Calculated properties

With DFT (r2SCAN), we obtain for YPd4Au7 in P-1 a ΔHf of -0.34 eV atom⁻¹.